DFT results

With r2SCAN, we obtain for orthorhombic CdSb2 in Pna21 a V/N of 36.0 Å^3/atom.
With r2SCAN, we obtain for monoclinic ordered Cs0.5K0.5AgO2 in C2 ((001)-plane biaxial strain: -3%, cell clamped out of plane) a mean distance to the closest neighbouring atom of 2.194 Å, a minimum first-shell distance around Ag of 1.987 Å and a distance from Ag to its farthest first-shell neighbor of 2.013 Å.
With HSE06, we obtain for NbSiBi in P4/nmm a bulk modulus of 129 GPa.
Calculations on tetragonal Pt4Ti3 in I4/mmm with HSEsol yield a computed band gap of 0.00 eV.
With r2SCAN, we obtain for Ga2Te5 in I4/m (+2.4% biaxial strain in the (001) plane) a (001) out-of-plane strain of -0.686 %.
With N12, we obtain for ScGaAl2O6 in R3m a m_e* of 0.49 m_e.
With HSE06, we obtain for monoclinic ordered SrAl0.5Ga1.5S2Se2 in Pm (remark: doubtful: it includes the strain energy of another functional's geometry) a SrGa2S2Se2–SrAl2S2Se2 mixing energy (Cccm endmembers as reference) of 0.574 meV atom⁻¹.
With r2SCAN, we obtain for CsKPdICl3 in Pm a formation energy of -1.54 eV/atom.
With MS2, we obtain for LiGaSe2 in P3m1 a direction-averaged hole mass m_h (harmonic mean) of 0.609 m_e.
With r2SCAN, we obtain for orthorhombic NiCoRhTi in Pmmm a volumetric mass density of 8.907 g/cc, a mean distance to the closest neighbouring atom of 2.594 Å, a mean separation ⟨d⟩ between cobalt and its 12 closest neighbors of 2.606 Å and a mean separation ⟨d⟩ between nickel and its 12 closest neighbors of 2.606 Å.
With PBEsol, we obtain for BaPbBO3Br in P3 a wavenumber of the lowest-lying optical phonon at the Brillouin zone centre (negative if imaginary) of 50.90 cm-1, a one-third of the trace of the high-frequency dielectric tensor of 3.460, a long-wavelength index of refraction (isotropic average) of 1.860 and a birefringence Δn (n_e − n_o) of -0.022.
Calculations on cubic Cr7Ge in Pm-3 with HISS yield a V/N of 11.3 Å^3/atom.
Calculations on trigonal SnHf2S4Se2 in P3m1 with rVV10 yield a V/N of 24.2 Å^3/atom.
Calculations on orthorhombic V6PbBa2O18 in C222 with r2SCAN yield a largest normal-mode wavenumber at the simulation cell's Brillouin-zone center of 996.9 cm-1.
With PBEsol+DMFT, we obtain for hexagonal VNb2Ta2N5 in P-6m2 a computed band gap of 0.00 eV.
With PET-MAD-S 1.6+D3(BJ) (machine-learned potential), we obtain for cubic ordered BaS0.75Se0.25 in Pm-3m a formation energy of -2.52 eV/atom.
Calculations on trigonal ZrSiC2 in P3m1 (ε_biax = +2.4% in the (0001) plane) with r2SCAN0 yield a computed band gap of 2.42 eV.
With PBEsol, we obtain for rhombohedral BiInTe2 in R3m a formation energy of -0.19 eV/atom.
Calculations on monoclinic TiGe3Te8 in P2 with r2SCAN+SOC (remark: doubtful: it includes the strain energy of another functional's geometry) yield a formation energy of -0.08 eV/atom.
With PBEsol, we obtain for cubic Pd2InTlF6 in Fm-3m a bulk modulus of 84 GPa.
Calculations on orthorhombic TaZrCo4Si4 in Cmmm with PET-OMat-S (machine-learned potential) yield a V/N of 13.1 Å^3/atom.
Calculations on orthorhombic In3Zn3Co3Zr2Hf in Imm2 (ε_biax = +0.5% in the (001) plane) with r2SCAN (remark: without LO-TO splitting) yield a maximum zone-center phonon frequency (no LO-TO splitting) of 232 cm-1.
With AM05, we obtain for trigonal ordered Mo0.5W0.5SiC2 in P3m1 a V/N of 11.3 Å^3/atom.
With RPA@PBEsol, we obtain for ScMn2Si2 in I4/mmm (remark: doubtful: it includes the strain energy of another functional's geometry) a formation energy of -0.55 eV/atom.
Calculations on monoclinic InNaAs2O7 in C2 with r2SCAN yield a computed minimum vertical band gap of 3.468 eV.
With HSEsol+SOC, we obtain for C7Ge4Si in P3m1 a mean density of states in a window of roughly ±0.4 eV centred on E_F of 0.086 states/eV per atom.
Calculations on BaMg2P2O8 in R-3 with r2SCAN yield a direction-averaged hole mass m_h (harmonic mean) of 2.219 m_e.
With r2SCAN, we obtain for LaAgOS in P4/nmm a C33 of 96.64 GPa, a C44 of 32.02 GPa, a Hill-averaged Poisson ratio of 0.293, a v_L (polycrystal) of 4.482 km/s, a transverse sound velocity v_t of the polycrystalline aggregate of 2.424 km/s and an elastic Debye temperature θ_D of 303.1 K.
With LDA, we obtain for cubic Zr3GeO8 in P-43m a computed minimum vertical band gap of 4.147 eV.
With HSE06, we obtain for monoclinic MgPt2La2 in C2/m a computed band gap of 0.00 eV.
Calculations on tetragonal GaHg2Y3 in P4/mmm with r2SCAN+D3(BJ) yield a formation energy of -0.65 eV/atom.
With PET-MAD-S 1.6 (machine-learned potential), we obtain for Rh6AsP3 in Fmm2 a formation energy of -0.70 eV/atom.